NbMoS3Se in P3m1, phosphorus atom occupying a sulfur lattice site (P(S)) (site 1 of 3), 1 of 12 replaced / DFT (r2SCAN) (remark: doubtful: the cells may differ in a second way, such as a distortion that only some of them made, so their differences needn't come from the stated change) / DOS within ~0.4 eV of EF 0.407 states/eV per atom
TaWN2 in P-6m2, oxygen atom occupying a nitrogen lattice site (O(N)), 12.5% O-doped / LAK / DOS within ~0.4 eV of EF 0.341 states/eV per atom
L10 ZnPd in P4/mmm, indium atom occupying a palladium lattice site (In(Pd)), 1 of 16 replaced / DFT (PBE) / DOS within ~0.4 eV of EF 0.286 states/eV per atom
TaNbSi4 in P2, aluminum atom occupying a silicon lattice site (Al(Si)) (site 1 of 8), 8.33% Al-doped / MS2 / DOS within ~0.4 eV of EF 0.285 states/eV per atom
NiPtPdAu in Cm / DFT (PBE) (remark: doubtful: the average over energy may be far from the value at the Fermi level itself, and can even change the other way) / DOS within ~0.4 eV of EF 1.282 states/eV per atom / degree of spin polarisation around EF -46.08 %
Pd6GeSi2 in P3, neutral silicon-site vacancy (V(Si)) (site 1 of 2), cell size N_atoms = 27 / DFT (PBE) / DOS within ~0.4 eV of EF 0.358 states/eV per atom
GeSi3C in P1, boron atom occupying a carbon lattice site (B(C)) (next to 3 Ge and 1 Si), 1 of 6 replaced / DFT (r2SCAN) / DOS within ~0.4 eV of EF 0.079 states/eV per atom
A15 V3Ir, neutral vanadium-site vacancy (v(V)), cell size N_atoms = 32 / DFT (PBEsol) / DOS within ~0.4 eV of EF 0.861 states/eV per atom